formula; case; method; remark; result
SiH₂F* → SiH₂* + F* on the Mo/Si-terminated (110) surface of tetragonal MoSi₂; -; harmonic transition-state theory on rev-vdW-DF2; this method missed its lab check on barriers; "decadic logarithm of the forward rate coefficient in s⁻¹ at 200 °C 4.0; decadic logarithm of the forward rate coefficient in s⁻¹ at 300 °C 5.7; decadic logarithm of the forward rate coefficient in s⁻¹ at 400 °C 6.8; lg(k_rev/s⁻¹) at 300 °C, site-normalised, unit coverages 6.5"
amorphous HfO2 with 6.7 OH per nm²; "F atom (bonded to H; accepting an H bond from O) of intact adsorbed HF, coverage 0.84 per nm²"; HSE06 ΔSCF on r²SCAN+rVV10 geometries; "its lab check passed, but had no case like this; one small patch, and a learned potential made the glass; partly dissociated, with a bond stretched by over 18%; at best metastable, as a reacted form is lower"; F 1s BE (vs. E_vac of the adsorbate-free surface, one-point calibration to experiment) 689.19 eV